At the r2SCAN+SOC level, Sn substituting for Ge (6-fold site) in Ta10Ge7 [P-31m] (1 in 14) shows a density of states within about 0.4 eV of the Fermi level of 0.450 states/eV per atom.
At the OFR2 level, anti-Th3P4-type Y₄Sb₃ shows a density of states within about 0.4 eV of the Fermi level of 0.916 states/eV per atom.
According to vdW-DF3-opt2, an In_Hf center in tetragonal Co₂HfSi₂ [I4/mmm] (1 in every 5 substituted) has a density of states within about 0.4 eV of the Fermi level of 0.559 states/eV per atom.
At the SOGGA level, Cr3Si [Pm-3n] shows a density of states within about 0.4 eV of the Fermi level of 0.691 states/eV per atom.